Computed values

Q: What does transition-state theory on r2SCAN+rVV10 give for a single Pt adatom at a B step (with a triangular microfacet) of Au(111) (remark: this method missed its lab check on barriers; the adatom is metastable, as it's lower once it enters or rearranges the surface; only a scale, as the barrier is under 3 kT)?
A: The adatom jump rate per path on the terrace at 250 °C is 1.1e+11 s⁻¹ and the adatom jump rate per path on the terrace at 400 °C is 2e+11 s⁻¹.

Q: What does transition-state theory on r2SCAN+rVV10 give for an isolated Cr adatom at the A step of stepped Al(111) (square microfacet) (remark: this method missed its lab check on barriers; only a scale, as the barrier is under 3 kT)?
A: The adatom jump rate per path on the terrace at 25 °C is 1.2e+12 s⁻¹, the adatom jump rate per path on the terrace at 100 °C is 1.3e+12 s⁻¹, the adatom jump rate per path on the terrace at 250 °C is 1.5e+12 s⁻¹ and the adatom jump rate per path on the terrace at 400 °C is 1.6e+12 s⁻¹.

Q: What does transition-state theory on RPBE give for an isolated Hf adatom at the A step of stepped Co(0001) (square microfacet) (remark: the same calculation in r2SCAN+rVV10 missed its lab check on barriers)?
A: The adatom jump rate per path on the terrace at 25 °C is 2.3e+09 s⁻¹, the adatom jump rate per path on the terrace at 100 °C is 8.3e+09 s⁻¹ and the adatom jump rate per path on the terrace at 250 °C is 3.7e+10 s⁻¹.

Task: estimate the transition-state theory on r2SCAN+rVV10 with PBEsol's prefactor result for an isolated Al adatom at the A step of stepped Zr(0001) (square microfacet) (remark: this method missed its lab check on barriers; the slab's magnetism may be an artefact; only a scale, as the barrier is under 3 kT).
Answer: adatom jump rate per path on the terrace at 400 °C 2.3e+11 s⁻¹

Task: estimate the transition-state theory on PBEsol result for a single Sn atom adsorbed at the B step edge (triangular microfacet) of Pt(111) (remark: the same calculation in r2SCAN+rVV10 missed its lab check on barriers).
Answer: adatom jump rate per path on the terrace at 25 °C 5.5e+08 s⁻¹, adatom jump rate per path on the terrace at 100 °C 2.8e+09 s⁻¹, adatom jump rate per path on the terrace at 250 °C 1.8e+10 s⁻¹ and adatom jump rate per path on the terrace at 400 °C 5e+10 s⁻¹

Task: estimate the transition-state theory on PBEsol with r2SCAN+rVV10's prefactor result for an isolated Mg adatom at the A step of stepped Os(0001) (square microfacet) (remark: the same calculation in r2SCAN+rVV10 missed its lab check on barriers; only a scale, as the barrier is under 3 kT).
Answer: adatom jump rate per path on the terrace at 25 °C 1.5e+11 s⁻¹, adatom jump rate per path on the terrace at 100 °C 2.6e+11 s⁻¹, adatom jump rate per path on the terrace at 250 °C 5e+11 s⁻¹ and adatom jump rate per path on the terrace at 400 °C 7.2e+11 s⁻¹

Task: estimate the transition-state theory on PBEsol result for a single Mg adatom at a close-packed step of Nb(110) (remark: the same calculation in r2SCAN+rVV10 missed its lab check on barriers).
Answer: adatom jump rate per path on the terrace at 25 °C 4.9e+10 s⁻¹

Task: estimate the transition-state theory on RPBE with r2SCAN+rVV10's prefactor result for an isolated Ir adatom at the A step of stepped Re(0001) (square microfacet) (remark: the same calculation in r2SCAN+rVV10 missed its lab check on barriers).
Answer: adatom jump rate per path on the terrace at 25 °C 48 s⁻¹, adatom jump rate per path on the terrace at 100 °C 7000 s⁻¹, adatom jump rate per path on the terrace at 250 °C 2e+06 s⁻¹ and adatom jump rate per path on the terrace at 400 °C 4.7e+07 s⁻¹